- monoclinic PbGe₂SiS₅ (Cm): GGA-PBE energy of formation -0.26 eV per atom